{"formula": "O vacancy near the interface of SiO₂ on the polar faces of GaN", "case": "6.1 Å into the amorphous SiO2 from interface 1, the Ga face, (0001), of GaN against SiO2, total charge 0, reaction: Si-Si + H2 → Si-H + H-Si", "xc": "r2SCAN + harmonic transition-state theory", "remark": "one path at one site in one model; may include a change elsewhere in the stack; only H's modes are counted; no tunnelling; not checked against measurements", "kinetic isotope effect on the forward rate, hydrogen over deuterium (at 125 °C)": 1.6, "kinetic isotope effect on the forward rate, hydrogen over deuterium (at 400 °C)": 1.8, "kinetic isotope effect on the reverse rate, hydrogen over deuterium (at 125 °C)": 2.2, "kinetic isotope effect on the reverse rate, hydrogen over deuterium (at 400 °C)": 1.8}